DFT results

At the SevenNet-l3i5+D3(BJ) (machine-learned potential) level, triclinic NbSe2Br2 (No. 2) shows a formation energy from the elements of -0.86 eV atom⁻¹. At the LDA level, hexagonal La2Ni3Sn (No. 187) shows an atomic volume of 20.4 A^3/atom.